First-principles data

We ran BLYP on Y3Sc3IrTe2 [#157] and found that its density of states within about 0.4 eV of the Fermi energy is 1.037 states/eV per atom. When a neutral Ni-on-Ti antisite defect in Ti2NiZn5 [#139] (calculated in a cell of 32 atoms) is calculated with PBEsol, the density of states within about 0.4 eV of the Fermi energy is 0.642 states/eV per atom and the spin polarization around the Fermi energy is -2.28 %. We ran r2SCAN on C substituting for B in Hf2Ru6B [Fm-3m] (1 in 4) and found that its density of states within about 0.4 eV of the Fermi energy is 1.016 states/eV per atom. When anti-CdI2-type ditantalum carbide is calculated with r²SCAN+SOC, the density of states within about 0.4 eV of the Fermi energy is 0.208 states/eV per atom. When a neutral P vacancy defect in BaZn2GaP [#107] (calculated in a cell of 25 atoms) is calculated with r2SCAN, the density of states within about 0.4 eV of the Fermi energy is 0.253 states/eV per atom. When Li incorporated on the Cu sublattice in ZrCuSi [#62] (1 out of 8) is calculated with HSE06, the density of states within about 0.4 eV of the Fermi energy is 0.333 states/eV per atom. When a neutral N vacancy defect in TiCrN [#129] (calculated in a cell of 24 atoms) is calculated with r²SCAN+rVV10, the density of states within about 0.4 eV of the Fermi energy is 0.520 states/eV per atom. When a neutral Hf vacancy defect (5-fold site) in Hf5Pt3 [#193] (calculated in a cell of 32 atoms) is calculated with MS-PBEl, the density of states within about 0.4 eV of the Fermi energy is 0.873 states/eV per atom. We ran PBEsol on Hf4Nb3WC6 [#1] and found that its density of states within about 0.4 eV of the Fermi energy is 0.341 states/eV per atom and its formation energy referenced to the C2/m phases of Hf2W2C3 and Hf2Nb2C3 is -2.824 meV per atom. We ran r²SCAN+D3(BJ)-ATM on vanadium incorporated on the Ta sublattice in TaWS4 [#59] (1 out of 4) and found that its density of states within about 0.4 eV of the Fermi energy is 0.410 states/eV per atom. We ran HISS on IrCo9 [P-6m2] (remark: doubtful: the run may have ended in a false, metastable or unconverged electronic or spin state) and found that its density of states within about 0.4 eV of the Fermi energy is 0.269 states/eV per atom, its spin polarization around the Fermi energy is -12.45 % and its highest spin magnetic moment among all atomic sites is 2.286 μB. When a neutral Ru vacancy defect (next to 4 Al, 2 Nb and 2 Ti) in TiNb2Ru6Al3 [#139] (calculated in a cell of 24 atoms) is calculated with PBEsol, the density of states within about 0.4 eV of the Fermi energy is 0.379 states/eV per atom. When MoWFe6Si4 [#139] is calculated with r2SCAN, the density of states within about 0.4 eV of the Fermi energy is 0.505 states/eV per atom and the formation energy referenced to the P4/mmm phases of WFe3Si2 and MoFe3Si2 is -0.325 meV per atom. When Ba3Ta2TiO9 [#164] is calculated with SG4, the density of states within about 0.4 eV of the Fermi energy is 0.232 states/eV per atom. We ran WC on C incorporated on the P sublattice (next to 2 Pd and 2 Si) in PdSi2P3 [#44] (1 out of 15) (remark: doubtful: the average over energy may be far from the value at the Fermi level itself, and can even change the other way) and found that its density of states within about 0.4 eV of the Fermi energy is 0.225 states/eV per atom. When a neutral S vacancy defect (site 7 of 10) in TiSn3NbS10 [#156] (calculated in a cell of 45 atoms) is calculated with LDA, the density of states within about 0.4 eV of the Fermi energy is 0.212 states/eV per atom.